DFT results

| compound | space group | system | method | remark | result |
|---|---|---|---|---|---|
| Al5 Cu2 Ni3 | Cmmm, No. 65 | - | PBEsol | - | calculated band gap 0.00 eV |
| Ta3 Ti1 V8 | P3m1, No. 156 | neutral vanadium on the Ta site (next to 3 Ta, 1 Ti and 12 V), 36-site supercell, all Δμ = 0 relative to the elemental phases | PET-OMat-S (machine-learned potential) | - | E_f 0.77 eV |
| Nb1 Ru2 Ti1 | P4/mmm, No. 123 | (110) face, thickness t = 6.5 Å | HSE06 | - | work function φ 4.59 eV |
| Al1 N7 Sc4 Y2 | R-3m, No. 166 | neutral Y_{Sc} (site 1 of 2), 42-site supercell, all Δμ = 0 relative to the elemental phases | PBEsol | - | E_f 0.86 eV |
| cadmium germanium diphosphide chalcopyrite | - | Ca_{Cd}, 1 out of 8 | r2SCAN | - | unit-cell parameter a 5.833 Å; lattice parameter c 10.75 Å; average distance from the dopant site to its 4 nearest neighbors 2.710 Å; lattice volume change on a per-atom basis 1.728 % |
| La2AgAl7 | P4mm | neutral Al vacancy (site 4 of 5), 40-atom cell | PBEsol | - | density of states within about 0.4 eV of the Fermi energy 0.357 states/eV per atom |
| Pt2 Se10 Ta2 Zr1 | P3m1, No. 156 | neutral V_{Pt} (site 1 of 2), 45-atom simulation cell | vdW-DF2 | - | density of states within about 0.4 eV of the Fermi energy 0.389 states/eV per atom |
| La3RuIn | - | (10-10) film, about 13 Å thick (on the ordered crystal's own axes), with Lu for the outermost La | HSE06 | - | density of states within about 0.2 eV of the Fermi energy 0.547 states/eV per atom |
| Ni2 Si2 Zr1 | I4/mmm, No. 139 | Re_{Ni}, 1 out of 10 | r2SCAN | - | unit-cell parameter a 3.774 Å; lattice parameter c 9.718 Å; average distance from the dopant site to its 4 nearest neighbors 2.352 Å; lattice volume change on a per-atom basis 2.062 % |
| Pb1 Pd1 Yb1 | P-62m, No. 189 | - | r2SCAN | doubtful: the average over energy may be far from the value at the Fermi level itself, and can even change the other way | density of states within about 0.4 eV of the Fermi energy 4.357 states/eV per atom |
| Ge1 Hf1 Se1 | P4/nmm, No. 129 | (100) face, thickness t = 11.1 Å | HSE06 | doubtful: the gap is so narrow that the bands may be crossed or inverted | calculated band gap 0.14 eV |
| LaAg2Zn | - | (11-20) film, about 11 Å thick (on the ordered crystal's own axes) | r2SCAN | - | density of states within about 0.2 eV of the Fermi energy 0.783 states/eV per atom |
| Co3Zn2Ge2 | R-3m | - | MACE-MPA-0 (machine-learned potential) | - | elastic modulus C44 62.11 GPa; Poisson's ratio (Hill) 0.323; polycrystalline longitudinal sound velocity 5.489 km s⁻¹; S-wave velocity of the polycrystalline material 2.808 km s⁻¹; Debye temperature ΘD from the average sound velocity 397.1 K |
| Nb1 P1 V1 | P31m, No. 157 | neutral v_{Nb}, 27-atom simulation cell | r2SCAN+SOC | - | density of states within about 0.4 eV of the Fermi energy 0.755 states/eV per atom |
| V3Cr2 | I4/mmm | (001) surface, 21.8 Å film | BEEF-vdW | - | work function φ 4.09 eV |
| As1 Ca2 N1 Zn1 | P21/m, No. 11 | (100) face, thickness t = 6.3 Å | SOGGA | - | ionisation energy 2.31 eV |
| Ti3Ga | Pm-3m | (111) surface, 9.2 Å film | HSE06 | - | density of states within about 0.2 eV of the Fermi energy 0.835 states/eV per atom |
| Se8 Sn3 Zr1 | P2/m, No. 10 | - | rev-vdW-DF2 | - | mean atomic volume 26.2 Å3/atom |
| Al1 Cr5 | P4/mmm, No. 123 | (101) face, thickness t = 10.9 Å | BLYP | doubtful | magnetic moment per atom 0.84 μB/atom |
| As2 Bi1 Lu1 Sb1 Y3 | Pm, No. 6 | - | PET-OMat-S (machine-learned potential) | - | mean atomic volume 27.3 Å3/atom |
| CrS2 (chromium disulfide) | R3m, No. 160 | sheet, 3-layer slab | LDA | doubtful | electron affinity 5.13 eV |
| Ga1 Mn2 W1 | Fm-3m, No. 225 | - | PBEsol | - | density of states within about 0.2 eV of the Fermi energy 0.788 states/eV per atom; average vF 2.153 10⁵ m/s; near-EF spin polarization -66.18 %; largest local magnetic moment (spin contribution) 0.559 μ_B |
| Cs1 H6 Li2 N3 | Cmcm, No. 63 | Ge_{N} (5-fold site), 1 out of 12 | HSE06 | - | calculated widest DOS gap near the Fermi level EF 1.945 eV; calculated electronic gap between occupied and empty levels 1.945 eV; total spin magnetic moment of the cell 1 μ_B; largest local magnetic moment (spin contribution) 0.341 μ_B |
| Al2 Co3 Cu2 | R3m, No. 160 | (11-20) face, thickness t = 6.5 Å | N12 | - | magnetic moment per atom 0.65 μB/atom |
| Hg1 S5 Se2 Zn6 | Cm, No. 8 | N_{S} (site 1 of 5), 1 out of 15 | HSE06 | doubtful | total spin magnetic moment of the cell 0.000 μ_B; largest local magnetic moment (spin contribution) 0.130 μ_B |
| Ag5 Al1 Cu6 | Cm, No. 8 | neutral V_{Ag} (next to 7 Ag and 6 Cu), 36-site supercell, all Δμ = 0 relative to the elemental phases | PET-OMAD-S (machine-learned potential) | - | E_f 1.28 eV |
| Cd2ZnS3 | P63mc | (10-10) surface, 3.5 Å film | HSE06 | - | ionisation energy 6.32 eV |
| ordered Sc3Sn0.5Ge0.5S2 | C2/m, No. 12 | - | PET-OMat-S (machine-learned potential) | - | ΔHf -1.46 eV atom⁻¹ |
| ordered Cd0.2Hg0.8S0.2Se0.8 | I-4m2, No. 119 | - | PET-OMat-S (machine-learned potential) | - | Voigt–Reuss–Hill shear modulus 14.96 GPa; Hill-averaged Young's modulus 40.22 GPa; elastic modulus C11 69.08 GPa; elastic modulus C12 23.28 GPa; elastic modulus C13 37.65 GPa; elastic modulus C33 53.31 GPa |
| Cu1 Ir2 Mg3 | Cmmm, No. 65 | (100) face, thickness t = 6.4 Å | PBEsol | - | surface energy per unit area 1.68 J/m² |
| FeOBr (iron(III) oxide bromide) | P2/c, No. 13 | - | HSE06 | - | calculated widest DOS gap near the Fermi level EF 2.706 eV; calculated electronic gap between occupied and empty levels 2.706 eV; largest local magnetic moment (spin contribution) 4.012 μ_B |
| WSnS2Se2 | Cm | sheet, 2 layers | LDA | doubtful | work function φ 5.91 eV |